First-principles data

| compound | system | functional | remark | result |
|---|---|---|---|---|
| initially bare rutile SnO2(110), after replacing 0.8 O per nm² by 2 Cl each | reaction O(surface) + Cl2(g) → 2 Cl(surface) + 1/2 O2(g), 1.29 nm² cell | HSE06//r2SCAN+rVV10 | not checked against measurements; sensitive to the slab's thickness | mean ΔE_rxn from zero up to this coverage -1.36 eV |
| amorphous phase of In-Ga-Zn-O with 1:1:2 cation stoichiometry | O atom (of a hydroxyl; neighbours Zn at 2.06 Å (which has 5 O), Zn at 2.12 Å (5 O), In at 2.20 Å (5 O); H at 0.995 Å; 1.0 Å from the defect) at interstitial H (charge -1; as a hydroxyl; nearest metals In at 2.5 Å, In at 2.6 Å, Zn at 2.6 Å, Zn at 2.8 Å and In at 2.9 Å) | LAK ΔSCF on r2SCAN geometries | a learned potential made the glass; metals trap two of the electrons, and in HSE06 such forms are almost never as stable as charge +1; without the cell's charged background, about 0.2 eV higher per unit of positive charge | ΔBE(O 1s) relative to the O mean in the defect-free film 0.52 eV |
| B3 AlAs | N incorporated on the As sublattice (N_As), neutral charge state | r2SCAN + T-matrix and Boltzmann transport | this method missed its lab check | lattice thermal conductivity at 300 K for a defect concentration of 1 × 10¹⁷ cm⁻³ 100 W/(m K); lattice thermal conductivity (LTC) with 1 × 10^18 defects/cm^3 at T = 300 K 98.4 W/(m K); lattice thermal conductivity κ_l (300 K, 1e19 defects/cm³) 84.7 W/(m K); lattice thermal conductivity κ_L (300 K, 1e20 defects/cm³) 47.7 W/(m K); κ_lat(300 K) at a defect concentration of 1×10²¹ cm⁻³ 18.6 W/(m K) |
| gas-phase reaction In(dmap) + H2O → In(OH) + Hdmap | dmap: 1-dimethylamino-2-propoxo | ωB97M(2)//PBE0-D3(BJ) | not checked against measurements; the saddle lies below the separated products; the reactants first form a complex; the barrier from the reactants' complex may be much higher | single-step enthalpy barrier at 298 K from separated reactants -35.8 kJ mol⁻¹ |
| amorphous InGaZnO4 of low density (4.75 g/cm³) | Zn atom (bonded to 5 O; 2.47 Å from the defect) at interstitial H (charge -1; as a hydroxyl; nearest metals Ga at 2.5 Å, Zn at 2.5 Å, Ga at 2.9 Å, Zn at 2.9 Å and Zn at 3.2 Å) | LAK on r2SCAN geometries | such values missed their lab check; a learned potential made the glass; metals trap two of the electrons, and in HSE06 such forms are almost never as stable as charge +1; includes a lasting rearrangement of the glass | zinc-67 quadrupolar coupling C_Q -17.7 MHz |
| β-phase Ga2O3(010) surface after hydroxylation, with areal densities of 5.8 nm⁻² for terminal OH and 5.8 nm⁻² for bridging OH | reaction O-H* + Si2Cl6 → O-Si(SiCl3)Cl2* + HCl (first ligand exchange; SiCl3 = trichlorosilyl), 1.37 nm² surface cell | r2SCAN+rVV10 | - | ΔZPE‡ (transition state minus adsorbed state) -0.02 eV; difference in zero-point energy between the transition state and the separated reactants -0.01 eV; change in zero-point energy on adsorption, before reaction 0.01 eV; ZPE contribution to the overall reaction energy, with reactants and products both at infinite separation -0.12 eV |
| NH3 adsorbed on the clean NiSi(010) surface, indexed in the Pnma setting with b shortest | adsorbed as the whole molecule, 0.89 per square nanometre | rev-vdW-DF2 | the thin slab distorts; the surface is metastable, as it has a lower form | shortest N(adsorbate)-Si(surface) bond length 1.97 Å |
| missing O atom near the interface of amorphous ZrO2 with amorphous Al2O3 | 0.6 Å into the amorphous ZrO2 from interface 1, total charge +1, reaction: H in the O vacancy → the vacancy + H on a nearby anion | DFT-r2SCAN | one path at one site in one model; only H's modes are counted, with one too many at the saddle; not checked against measurements | change in forward barrier height due to zero-point energy, for hydrogen 0.079 eV; ZPE(TS) − ZPE(initial state), D isotope 0.056 eV; ΔZPE‡_rev (H) -0.034 eV; zero-point energy correction to the reverse barrier for deuterium -0.024 eV; change in reaction energy due to zero-point energy, for hydrogen 0.113 eV; change in reaction energy due to zero-point energy, deuterated 0.080 eV |
| gaseous RuH(PF3)⁺ | triplet, cation of: hydrido(trifluorophosphine)ruthenium | ωB97X-D3(BJ) | - | internuclear separation R(Ru–H) 1.560 Å; internuclear separation R(Ru–P) 2.170 Å; angle H-Ru-P 74 deg |
| symmetric tilt grain boundary (111)[1-10] of C11b-type MoSi2 | - | PBEsol + Landauer transport | the same calculation in r2SCAN missed its lab check on pure metals' clean boundaries; sensitive to the cell, as the crystal has few channels | specific resistance 13.7 fΩ m²; mean electron reflection probability 64.5 %; ballistic Landauer conductance per unit area 0.04724 ×10¹⁵ S/m² |
| Mo(110) at a terrace loading of 0.9 F/nm² | etch step *Mo + *F → MoF(g) (the Mo is an adatom, and takes F from the terrace), 1.12 nm² surface cell | rev-vdW-DF2//r2SCAN+rVV10 | not checked against measurements | ΔE_rxn before desorption of the products 0.13 eV; E_rxn to the adsorbed product (lowest-energy configuration found) -0.17 eV |
| amorphous phase of In-Ga-Zn-O with 1:3:2 cation stoichiometry | O atom (bonded to 1 In and 2 Ga; 2.09 Å from the defect) at an O vacancy (charge +2; the missing O was bonded to 2 In and 1 Zn; nearest metals In at 2.2 Å, In at 2.5 Å, Zn at 2.7 Å, Ga at 3.4 Å and Ga at 3.5 Å) | DFT-r2SCAN | such values missed their lab check; a learned potential made the glass; includes a lasting rearrangement of the glass | electric quadrupole coupling constant C_Q of the O-17 nucleus 4.84 MHz; quadrupolar asymmetry 0.49 |
| [MoF5(H2O)] + F⁻ = [MoF6]⁻ + H2O in water | - | ωB97M-V/SMD//B3LYP-D4 with 12 explicit outer waters | this method missed its lab check; the method's mean absolute error on like measurements is 1.8 log units | log10 of the complex formation constant at 25 °C 2.7; standard free energy of reaction (ΔG°_r, 25 °C) -15.4 kJ mol⁻¹ |
| gas-phase dissociation Zr(NH2)(NMe2)2 → Zr(NMe2)2 + NH2 | - | PBE0-D3(BJ)//ωB97X-D3(BJ) | not checked against measurements; a ground state's spin is unsure | D_0 4.38 eV |
| methylated a-SiO2 (SiOCH model) with 2.8 Si-CH3 and 1.4 OH per nm² | reaction O-H* + Ru(PhEt)(Et-chd) → O-Ru(PhEt)(Et-chd·H)* (Ru(PhEt)(Et-chd) = (1-ethyl-1,4-cyclohexadiene)(ethylbenzene)ruthenium) at a full inhibitor layer of (dimethylamino)trimethylsilane (bound by SiMe3(NMe2) + H* → SiC3H9* + C2H7N; 0.7 per nm²), 1.45 nm² supercell | rev-vdW-DF2//r2SCAN+rVV10 | not checked against measurements; a spectator ligand has slipped on or left its metal; one patch of a glass that a learned potential made; the slab may have a lower form | E_TS relative to the separated reactants 1.43 eV; E_TS(inhibited) − E_TS(uninhibited), each at its best site 0.88 eV |
| gas-phase dissociation Rh(acac)(CO)⁺ → Rh(CO)⁺ + acac | acac: acetylacetonato | ωB97M-V//ωB97X-D3(BJ) | not checked against measurements | dissociation energy at 0 K 3.55 eV |
| zinc blende GeSi | Cu incorporated on the Si sublattice (Cu_Si) | DFT-HSE06 | a charge may not be stable; a lower state may be missing; a further charge may be stable; this method missed its lab check | lower limit of the stable charge states -2 e |
| HF adsorbed on the bare (111) facet of Al | adsorbed as the whole molecule, 0.91 per square nanometre | r2SCAN+rVV10 | this method missed its lab check | adsorption energy, negative when adsorption is favourable -0.17 eV |
| β-Si3N4 (0001) surface with NH2 and NH densities of 6.0 and 6.0 nm⁻², respectively | reaction N-H* + HfBr4 → N-HfBr3* + HBr (first ligand exchange), 1.50 nm² surface cell | transition-state theory on ωB97M-V//r2SCAN+rVV10 | r2SCAN+rVV10 missed its lab check on barriers; a lower path may exist; the products lie above the transition state | base-10 logarithm of the per-site rate (s⁻¹, per free site) of barrier crossing from the gas at 1 Torr and 200 °C 3.9; base-10 logarithm of the per-site rate (s⁻¹, per free site) of barrier crossing from the gas at 1 Torr and 300 °C 3.1; base-10 logarithm of the per-site rate (s⁻¹, per free site) of barrier crossing from the gas at 1 Torr and 400 °C 2.5 |
| wurtzite AlN with Ca on 8.33% of the cation sites and Ti on 8.33% of the cation sites | (0001) film at -3% biaxial strain, one quasi-random Al40Ca4Ti4N48 cell, single domain | DFT-r2SCAN | not checked against measurements | elastic stiffness coefficient c11 (Voigt notation) 378 GPa; elastic stiffness coefficient c12 (Voigt notation) 171 GPa; elastic stiffness coefficient c13 (Voigt notation) 122 GPa; elastic stiffness coefficient c33 (Voigt notation) 371 GPa; elastic stiffness coefficient c44 (Voigt notation) 87 GPa |
| the gas-phase dissociative electron attachment e⁻ + ZrCl3(OSiH3) → ZrCl2(OSiH3) + Cl⁻ | - | CCSD(T)//ωB97X-D3(BJ) | not checked against measurements | thermodynamic threshold energy at 0 K 1.46 eV |
| gaseous HfCl3(NH3) | name: amminetrichlorohafnium | PBE0-D3(BJ)//ωB97X-D3(BJ) | not checked against measurements | ionisation energy (vertical) 6.85 eV; adiabatic ionization energy (AIE) 5.83 eV; vertical electron affinity (VEA) 0.60 eV; adiabatic electron affinity (EA_a) 0.83 eV; vertical electron detachment energy of the anion 1.12 eV |
| amorphous Ga-Zn oxide (Ga:Zn = 1:2) | Zn atom (neighbours O at 1.85, 1.86 and 1.98 Å; nearest metal Zn at 2.89 Å; 4.55 Å from the defect) at an O vacancy (charge +1; the missing O was bonded to 1 Ga and 2 Zn; nearest metals Zn at 1.7 Å, Ga at 1.9 Å, Zn at 2.5 Å, Zn at 3.4 Å and Zn at 3.4 Å) | DFT-r2SCAN | a learned potential made the glass; this form is never the stable one in HSE06 | s-orbital spin population in the atom's PAW sphere 0.002 electrons; p contribution to the atom's net spin in its projector augmented-wave (PAW) sphere 0.002 electrons; spin-up minus spin-down d occupation in the atom's PAW sphere 0.001 electrons |
| breaking of the Ge-Si bond in a cluster model of SiGe, Ge(OH)2F-SiH3, on reaction with OH⁻ in the aqueous phase | 3 extra explicit H2O, [etchant] = 1 M, associative pathway | ωB97M-V/SMD//B3LYP-D4 | this method missed its lab check; ωB97M-V's barriers for Ge and SiGe are far above those from measured etch rates | overall free-energy barrier ΔG‡ (25 °C, largest climb from the reactants or any earlier minimum) 117.4 kJ mol⁻¹; log₁₀(k_TST/s⁻¹) per bond (25 °C, [etchant] = 1 M) -7.8; decimal logarithm of the second-order Eyring rate coefficient per bond in dm³ mol⁻¹ s⁻¹ at 25 °C and infinite dilution -2.7 |